free-standing (-111) slab of monoclinic (P21/c) ZrO2 with 6 cation layers, with 2 H2O taken up on each face, doped with 1 Si for Zr per 44 Å² cell, dopants in the middle layers
functional: LDA on r²SCAN+rVV10 geometries
remark: not checked against measurements; sensitive to the arrangement of H
vacuum-level step change abs(ΔE_vac(doped) − ΔE_vac(undoped)): 0.41 eV

a free-standing (-111) film of 6 cation layers cut from monoclinic (P21/c) ZrO2, with 2 H2O taken up on each face, doped with 1 La for Zr and 1 interstitial H per 44 Å² cell, dopants in the middle layers
functional: r²SCAN+rVV10
remark: not checked against measurements; sensitive to the arrangement of H
vacuum-level step change abs(ΔE_vac(doped) − ΔE_vac(undoped)): 0.36 eV